DFT results

Within r2SCAN, Cr2O5C [C2/c] is found to have a mass density of 4.35 g/cc, a decomposition energy (negative if stable) of 31 meV/atom and an E_coh of 5.60 eV atom⁻¹.
Within PBE, lithium tungsten oxide(IV) is found to have an E_form of -2.2 eV atom⁻¹. Measurements on Li2WO4 (hexagonal, R-3) find a formation enthalpy of -1603.7 kJ/mol (298 K).
VCuO2 [R-3m] was studied in r2SCAN, where its maximum local magnetic moment equals 1.47 Bohr magnetons, its net magnetization equals 0.00 T and its energy by which FM order is favored over the best competing order equals -48 meV per magnetic atom.
Within r2SCAN linear response, Monte Carlo, FeCsO2 [Cmce] (transition: Néel) is found to have an AFM transition temperature T_N from linear-response Jij of 464 K.
Within r2SCAN+U, VCoO3F [Pc] is found to have a calculated band gap Eg of 2.2 eV.
Within HSEsol, Sr2SiSe4 [P2_1/c] is found to have a calculated smallest direct band-gap energy Eg,dir of 3.35 eV, a mass density of 4.52 g/cc and a decomposition energy (negative if stable) of 44 meV/atom.
Within PBE, Ni3CuAl2 [P-3m1] is found to have a magnetic moment of 0.0 Bohr magnetons per atom.
Rb6Te2O9 [C2/c] was studied in DD-r2SCANH with spin-orbit coupling, where its calculated band gap Eg equals 5.0 eV.
Within r2SCAN, Gd2Ru3Os2Ga9 [I4mm] is found to have a mass density of 10.63 g/cc, a decomposition energy (negative if stable) of 13 meV/atom, an E_coh of 4.78 eV atom⁻¹ and a density of states at the Fermi level of 0.15 per eV per atom.
orthorhombic CsSnBr3 [Pnma] was studied in PBE, where its E_form equals -1.2 eV atom⁻¹.
SbSe [P-3m1] was studied in r2SCAN+rVV10, where its E_form equals -0.2 eV atom⁻¹.
Within r2SCAN+rVV10, NiRaI6 [R-3m] is found to have a mass density of 5.94 g/cc, a decomposition energy (negative if stable) of 134 meV/atom, an E_coh of 2.68 eV atom⁻¹ and a density of states at the Fermi level of 0.42 per eV per atom.